Computed values

Task: estimate the r²SCAN result for tetragonal Pt$_{2}$ScSrZn [I$\bar{4}$m2].
Answer: bare intraband plasma frequency ħω_p 3.84 eV, smallest principal Drude plasma energy ħω_p 3.56 eV, lowest plasmon excitation energy 8.24 eV, LSPR quality factor −ε′/ε″ (λ = 633 nm) 0.06, solar absorptance α$_{s}$ (opaque) 48 % and visible transmittance T$_{vis}$ at a film thickness of 10 nm 37 %